| Compound | System | Functional | Remark | Electronic free energy vs. AbA BcB stacking at 3×10¹³ e⁻/cm² [meV per unit cell] |
|---|---|---|---|---|
| a parallel bilayer of WS2 midway between AbA BcB and AbA CaC stacking | sites lettered from the bottom, anions in capitals, doped by two symmetric gates, carriers at 300 K, atoms held fixed | rev-vdW-DF2 with spin-orbit coupling | not checked against measurements | 15.23 |
| a parallel bilayer of WS2 on MoS2 in AbA CaC stacking | sites lettered from the bottom, anions in capitals, strained to a common lattice, doped by two symmetric gates, carriers at 300 K, atoms held fixed | rev-vdW-DF2 with spin-orbit coupling | not checked against measurements | -0.49 |